DFT results

- SrPdCuGa2 (P4/nmm): r2SCAN meta-GGA ⟨q_Bader⟩(Sr) 1.38 e, ⟨q_Bader⟩(Pd) -0.69 e, ⟨q_Bader⟩(Cu) -0.60 e, ⟨q_Bader⟩(Ga) -0.05 e
- cubic OPt₂Ti₄ (Fd3̄m): r2SCAN meta-GGA intraband plasma frequency 1.40 eV, root-mean-square Fermi velocity 1.21 ×10⁵ m/s, λ × ρ0 33.5 ×10⁻¹⁶ Ω m², spin polarization of the current 57 %
- hexagonal Eu₂Mg₁₇ (P6₃/mmc): r2SCAN meta-GGA distance between nearest magnesium atoms 3.00 Å, closest Eu–Mg contact distance 3.59 Å
- orthorhombic Ge₃PdSr₂ (Fmmm): r2SCAN meta-GGA interband contribution to ε2 at 0.5 eV 41, interband contribution to ε2 at 0.75 eV 23, interband contribution to ε2 at 1 eV 12, interband contribution to ε2 at 1.25 eV 9.2, interband contribution to ε2 at 1.5 eV 9.6, interband contribution to ε2 at 2 eV 12
- monoclinic Ni₂O₈Pt₃ (C2/m): r2SCAN+U E_hull 52 meV per atom, ρ 9.40 g/cm3, ΔHf (incl. SOC) -0.848 eV/atom
- monoclinic Bi₂Sb₃ (Cm): r2SCAN+rVV10 average atomic basin volume of bismuth from Bader analysis 31.9 Å3, average atomic basin volume of antimony from Bader analysis 33.2 Å3
- tetragonal MgRh₈ (I4/mmm): r2SCAN meta-GGA orbital-resolved DOS at EF for Rh 4d (eV⁻¹ per Rh atom) 1.43
- Y2Ni3PtGa4 (P-4m2): r2SCAN meta-GGA absorption cross section per particle volume (C_abs/V) for a small sphere immersed in water, 400 to 700 nm 22 μm²/μm³, absorption cross section per particle volume (C_abs/V) for a small sphere immersed in water, 700 to 1350 nm 5.4 μm²/μm³